Computed values

According to r2SCAN+rVV10 with HSE06 band edges, the point defect Se_{O} in α-molybdic oxide (Pnma, orthorhombic) (Wyckoff position 4c, coordinated by 1 Mo at an average distance of 1.67 Å, most favourable growth conditions, Δμ_Se = 0 eV and Δμ_O = -1.59 eV relative to the elemental phases) (remark: not checked against measurements) has a formation energy with Fermi level at valence band top (charge +4) of -5.59 eV, a formation energy with Fermi level at valence band top (charge +3) of -3.92 eV, a formation energy with Fermi level at valence band top (charge +2) of -2.33 eV, a formation energy with Fermi level at valence band top (charge +1) of -0.19 eV and a formation energy with Fermi level in mid gap of 0.91 eV.
At the optB88-vdW//rev-vdW-DF2 level, Rh(acac)(CO)2 adsorbed on Rh(211) precovered with 1.7 acac per nm² (1.78 nm² cell, acac: acetylacetonate) (remark: the same calculation in rev-vdW-DF2 missed its lab check on clean surfaces) shows an adsorption energy (negative if bound) of -3.31 eV.
At the DD-RSH-CAM level, the point defect Sn_{Nb} in rhombohedral LN (R3c, rhombohedral) (remark: a charge may not be stable; a further charge may be stable; this method missed its lab check) shows a lowest stable charge of -2 e.
At the r2SCAN+rVV10 on rev-vdW-DF2 geometries level, an ordered monolayer of the aminosilane C22H49NSi (O-H* + R-SiMe2(NMe2) → O-SiMe2R* + HNMe2, R = octadecyl) on hydroxylated alpha-Al₂O₃(11̄02), 4.1 terminal OH nm⁻² and 4.1 bridging OH nm⁻² (surface density 2.74 molecules per nm², 2 in each cell) (remark: not checked against measurements) shows a reaction energy per molecule (from the uncoated surface and the gas, negative if favourable) of -2.17 eV.